monolayer MoS2 with F substituting for S at 2.9 per nm², recoil ejection of Mo from the surface, outward normal recoil of Mo (3 Mo-S, 3 Mo-F surface bonds, depth 1.51 Å below the top atom), cell area 1.40 nm², 0 K
functional: r2SCAN+rVV10 on r2SCAN geometries
remark: not checked against measurements
E_removal (neutral Mo to infinite separation, unrelaxed): 9.50 eV

Br/Ge(100) at a coverage of 1.6 nm⁻² (substrate initially bare with p(2×2) buckled dimers), recoil ejection of Br from the surface, bromine at the very top of the slab, attached through 1 Br–Ge bond, recoiling perpendicularly outward, 0 K, 1.28 nm² cell
functional: HSE06 on r2SCAN geometries
remark: the same calculation in r2SCAN missed its lab check on differences between elements' cohesive energies
E_removal (neutral Br to infinite separation, unrelaxed): 3.23 eV

Br-modified Cu(110) (2.8 Br nm⁻² added to the bare surface), recoil ejection of Br from the surface, primary knock-on atom Br in the topmost position, 2 Br–Cu bonds to the slab, directed along the normal toward vacuum, 0.72 nm² cell, 0 K
functional: PBEsol on r2SCAN geometries
remark: the same calculation in r2SCAN missed its lab check on differences between elements' cohesive energies
E_removal (neutral Br to infinite separation, unrelaxed): 3.54 eV

hydroxylated monoclinic HfO2(-111) with 2.3 terminal OH and 2.3 bridging OH per nm², recoil ejection of H from the surface, hydrogen at the very top of the slab, attached through 1 H–O bond, recoiling perpendicularly outward, 0 K, 1.31 nm² cell
functional: PBEsol on r2SCAN geometries
remark: not checked against measurements
E_removal (neutral H to infinite separation, unrelaxed): 5.31 eV

clean Si(100)-p(2×2) buckled-dimer surface after addition of 5.1 HBr per nm², recoil ejection of H from the surface, hydrogen at a depth of 1.07 Å from the slab's highest atom, attached through 1 H–Si bond, recoiling perpendicularly outward, 0 K, 1.18 nm² cell
functional: RPBE on r2SCAN geometries
remark: the same calculation in r2SCAN missed its lab check on differences between elements' cohesive energies
E_removal (neutral H to infinite separation, unrelaxed): 3.41 eV

initially bare cubic TaN(100), then modified (added F: 7.8 per nm²), recoil ejection of F from the surface, fluorine at the very top of the slab, attached through 1 F–Ta bond, recoiling perpendicularly outward, 0 K, 0.77 nm² cell
functional: PBEsol on r2SCAN geometries
remark: not checked against measurements
E_removal (neutral F to infinite separation, unrelaxed): 6.11 eV

S-modified Mo(110) (7.2 S nm⁻² added to the bare surface), recoil ejection of S from the surface, S atom 0.01 Å below the topmost atom, with 4 S-Mo bonds to the surface, recoil along the outward surface normal, 0.84 nm² cell, 0 K
functional: r2SCAN+rVV10 on r2SCAN geometries
remark: the same calculation in r2SCAN missed its lab check on differences between elements' cohesive energies
E_removal (neutral S to infinite separation, unrelaxed): 6.14 eV

hydroxylated α-Al2O3(1-102), with 4.1 terminal OH and 4.1 bridging OH per nm², recoil ejection of Al(OH) from the surface, 1.22 nm² cell, 0 K, initial velocity along the outward normal given to the whole Al(OH) unit, which is anchored by 5 Al-O bonds and whose Al sits 2.26 Å below the top atom
functional: PBEsol on r2SCAN geometries
remark: not checked against measurements
unrelaxed removal energy of neutral Al(OH) (all atoms fixed): 12.00 eV

H-capped Si0.5Ge0.5(100)-(2×1) surface (one H per dimer atom) to which 3.3 O per nm² have been added, recoil ejection of SiHO from the surface, Si at z_top − 1.36 Å (z_top = highest atom), SiHO kicked as one unit along the outward normal with its shared ligands, bonded to the surface via 1 Si-Ge, 1 Si-O and 1 O-Si, A = 1.22 nm², T = 0 K
functional: RPBE on r2SCAN geometries
remark: not checked against measurements
unrelaxed removal energy of neutral SiHO (all atoms fixed): 8.08 eV

bare rutile SnO2(110), recoil ejection of Sn from the surface, kick along the outward normal to the Sn atom, which has 5 Sn-O bonds to the surface and lies 1.59 Å below the highest atom, 1.29 nm² cell at 0 K
functional: RPBE on r2SCAN geometries
remark: not checked against measurements
E_removal (neutral Sn to infinite separation, unrelaxed): 12.48 eV

MgO(100) with 2 Cl substituted for each O at 0.7 per nm², from the bare surface, recoil ejection of Mg from the surface, outward normal recoil of Mg (4 Mg-O, 1 Mg-Cl surface bonds, depth 2.45 Å below the top atom), cell area 1.41 nm², 0 K
functional: r2SCAN+rVV10 on r2SCAN geometries
remark: not checked against measurements
E_removal (neutral Mg to infinite separation, unrelaxed): 10.56 eV

initially bare monoclinic ZrO2(-111), then modified (O replaced by 2 Cl: 3.0 per nm²), recoil ejection of ZrCl from the surface, kick along the outward normal to the group ZrCl as a whole with ligands that it shared with its neighbours, which has 4 Zr-O, 1 Zr-Cl and 1 Cl-Zr bonds to the surface and whose Zr lies 2.35 Å below the highest atom, 1.33 nm² cell at 0 K
functional: DFT (r2SCAN)
remark: not checked against measurements
unrelaxed removal energy of neutral ZrCl (all atoms fixed): 18.77 eV

initially clean a-InGaZnO4 carrying 6.0 HCl per square nanometre, recoil ejection of GaCl from the surface, kick along the outward normal to the group GaCl as a whole with ligands that it shared with its neighbours, which has 4 Ga-O and 1 Cl-Zn bonds to the surface and whose Ga lies 3.52 Å below the highest atom, 1.16 nm² cell at 0 K
functional: DFT (r2SCAN)
remark: not checked against measurements; a learned potential made the glass
unrelaxed removal energy of neutral GaCl (all atoms fixed): 9.99 eV

bare tetragonal SrTiO3(001), SrO-ended, recoil ejection of Sr from the surface, Sr atom 0.19 Å below the topmost atom, with 8 Sr-O bonds to the surface, recoil along the outward surface normal, 1.21 nm² cell, 0 K
functional: DFT (r2SCAN)
remark: not checked against measurements
E_removal (neutral Sr to infinite separation, unrelaxed): 11.04 eV

clean In0.5Ga0.5As(110) surface, recoil ejection of Ga from the surface, Ga atom 0.84 Å below the topmost atom, with 3 Ga-As bonds to the surface, recoil along the outward surface normal, 1.46 nm² cell, 0 K
functional: HSE06 on r2SCAN geometries
remark: not checked against measurements
E_removal (neutral Ga to infinite separation, unrelaxed): 5.82 eV

rearranged form of bare β-Ga2O3(010), recoil ejection of O from the surface, kick 50° from the outward normal at a random open azimuth to the O atom, which has 2 O-Ga bonds to the surface and is outermost, 1.37 nm² cell at 0 K
functional: PBEsol on r2SCAN geometries
remark: not checked against measurements
E_removal (neutral O to infinite separation, unrelaxed): 6.65 eV